DFT results

Q: What does r2SCAN+U+rVV10 give for MnGaICl4 in C2/m?
A: The in-plane me* is 0.51 m0, the electron DOS mass mde is 0.59 m0, the Nc at room temperature is 1.1e+19 cm⁻³, the energy offset of the next same-spin conduction band is 0.20 eV, the mh* is 5.2 m0 and the in-plane hole effective mass is 13 m0.

Q: What does r²SCAN give for Zr5Al3 in I4/mcm?
A: The saturation magnetic polarisation Js is 0.18 T and the spin polarization at the Fermi level is -31 %.

Task: estimate the r²SCAN result for CaLaPd5Sb2 in P4/mmm.
Answer: Fermi-level density of states g(EF) in the presence of SOC 0.22 per eV per atom

Q: What does r2SCAN+rVV10 give for niobium triselenide in P2_1/m?
A: The E_form is -0.8 eV/atom.